DFT results

Within HSE, Ta2MoN3 (P-62m) is found to have a near-Fermi-level density of states (DOS, window half-width ≈ 0.2 eV) of 0.529 states/eV per atom. The (110) surface of Ga2GeTe (I-42d) (12.6 Å film) was studied in PET-MAD-S 1.6 (machine-learned potential), where its E_surf equals 0.62 J/m2. Within SCAN+rVV10, a neutral platinum monovacancy (4-fold site) in Sr2Pt4Si3 (C2) (36-atom supercell) (remark: doubtful: the cells may differ in a second way, such as a distortion that only some of them made, so their differences needn't come from the stated change) is found to have a near-Fermi-level density of states (DOS, window half-width ≈ 0.4 eV) of 0.431 states/eV per atom. Within GGA-PBEsol, MgCd2Cu (Fmmm) is found to have a near-Fermi-level density of states (DOS, window half-width ≈ 0.4 eV) of 0.281 states/eV per atom.